Relaxed structures from a DFT study of the gas-phase protolysis ZrCl4 + (CH3)2NNH2 → Zr(CH3N(CH3)NH)Cl3 + HCl

They can include metastable forms and fragments. Learned potentials proposed many of the starting structures.

A free molecule (2 C, 3 Cl, 7 H, 2 N and 1 Zr atoms, singlet), relaxed in ωB97X-D3(BJ):
15
pbc="F F F"
Zr -0.12 1.682 1.046
C -0.624 -1.51 0.276
H 0.12 -2.166 0.749
H -1.072 -2.031 -0.589
H -1.406 -1.274 1.007
N 0.028 -0.269 -0.156
C 1.1 -0.513 -1.127
H 1.562 0.441 -1.407
H 0.697 -1.008 -2.029
H 1.863 -1.159 -0.67
N -0.875 0.749 -0.543
H -1.441 0.569 -1.362
Cl -1.369 3.671 0.935
Cl -0.626 0.597 3.079
Cl 2.164 2.221 0.792

The reactants' complex (2 C, 4 Cl, 8 H, 2 N and 1 Zr atoms, singlet), relaxed in ωB97X-D3(BJ):
17
pbc="F F F"
Zr 1.014 1.012 -1.341
Cl 1.476 2.559 0.448
Cl -0.572 0.142 -2.932
Cl 2.671 -0.644 -1.165
Cl 1.945 2.459 -2.942
C 0.231 -0.274 1.714
H 0.692 0.685 1.973
H 0.98 -1.065 1.845
H -0.641 -0.476 2.361
N -0.164 -0.273 0.298
C -0.824 -1.538 -0.051
H -1.683 -1.727 0.617
H -1.145 -1.516 -1.098
H -0.082 -2.339 0.066
N -0.958 0.885 -0.056
H -1.1 1.494 0.744
H -1.84 0.614 -0.48
